| crystal | space group | functional | remark | mixing energy relative to HfRuI$_{6}$ and HfRuBr$_{6}$ in the P$\bar{3}$1m structure [meV/atom] |
|---|---|---|---|---|
| monoclinic HfRuIBr$_{5}$ | Cm | PET-MAD-S 1.6+D3(BJ) (machine-learned potential) | doubtful: the cell and its end members may not have kept one structure | 1.121 |